First-principles data

- Ta$_2$VN$_3$ in P$\bar{6}$2c: HSE06 DOS near E$_F$ (about ±0.4 eV) 0.133 states/eV per atom
- SiC in P-6m2, +1% uniaxial strain along [11-20], other dimensions held: GFN1-xTB (tight binding) strain energy E$_s$ 2.096 meV per atom, σ$_{uniaxial}$ (tensile > 0) 4.177 GPa
- SiGe$_7$ in P$\bar{4}$m2: HSE12 computed VBM–CBM gap 1.05 eV
- InGa$_3$Al$_2$N$_6$ in P3m1: OFR2 m$_h$* (harmonic average over directions) 0.627 m0
- Ti$_4$GaSn in P$\bar{6}$m2, (11$\bar{2}$0) in-plane biaxial strain of -4.5%: optB86b-vdW volume per atom 15.9 Å³/atom
- LiLaTe$_2$ in P$\bar{3}$m1: PET-OMat-S (machine-learned potential) volume per atom 32.0 Å³/atom
- Sc$_4$BSe$_3$ in Cmmm: PBEsol volume per atom 18.5 Å³/atom
- La$_2$PdSn$_3$ in Cm: vdW-DF3-opt1 computed VBM–CBM gap 0.00 eV
- Ba$_4$BiTe$_2$Br in I4/mmm, in the Sr$_4$BiTe$_2$Br lattice: PBEsol (remark: without LO-TO splitting) ω$_{max}$(Γ) 144 1/cm
- TiCu$_3$Al$_4$ in P4/mmm: MS-PBEl E$_{form}$ -0.26 eV atom⁻¹
- BaSrLaCa$_3$ in I4/mmm: r2SCAN E$_{form}$ 0.08 eV atom⁻¹
- NbAg in P4/nmm: vdW-DF (remark: doubtful: it includes the strain energy of another functional's geometry) E$_{form}$ 0.16 eV atom⁻¹
- Hf$_4$ZrTiN$_4$ in P2/m: r2SCAN+D3(BJ)-ATM E$_{form}$ -1.62 eV atom⁻¹
- BaYPd2Ga2 in P-3m1: r2SCAN computed VBM–CBM gap 0.00 eV
- CdLa$_3$Y$_2$ in P4/mmm: PBEsol (remark: without LO-TO splitting) ω$_{max}$(Γ) 119 1/cm
- Co$_2$NiAl in P4/mmm: LDA lowest ω$_{opt}$(Γ) (< 0 if imaginary) 190.8 1/cm
- MgZrIrIn in F-43m, +1.5% uniaxial strain along [110]: r2SCAN lowest ω$_{opt}$(Γ) (< 0 if imaginary) 122.3 1/cm, mean electronic dielectric constant ε$_∞$ 18.75, mean long-wavelength refractive index 4.330
- AgRuGa in Pmmm: SevenNet-l3i5 (machine-learned potential) E$_{form}$ 0.11 eV atom⁻¹
- CaLa$_3$Al$_8$ in P3m1: r2SCAN phonon-induced electrical resistivity parallel to the basal plane at room temperature 67.82 μΩ·cm, phonon-limited electrical resistivity ρ$_c$ at room temperature 64.26 μΩ·cm, λ 0.531, electronic MFP λ$_e$ (T = 300 K) 3.943 nm
- MoPd$_4$ in I4/m, +3% biaxial (001) strain at constant perpendicular cell length: SevenNet-l3i5 (machine-learned potential) (remark: without LO-TO splitting) ω$_{max}$(Γ) 168 1/cm
- Ca$_2$Mg$_2$AsS$_2$Cl in Imm2: vdW-DF3-opt1 E$_{form}$ -1.69 eV atom⁻¹
- Be$_2$CuScTe$_4$ in I$\bar{4}$2m: PBEsol computed minimum direct band gap 1.440 eV
- Au$_3$Zn in Cmmm: HSE06 (remark: doubtful: it includes the strain energy of another functional's geometry) E$_{form}$ -0.12 eV atom⁻¹
- AgSn$_2$Te$_3$ in Immm, [010] axis strained by +3%, remaining dimensions unchanged: r2SCAN+rVV10 DOS near E$_F$ (about ±0.2 eV) 0.387 states/eV per atom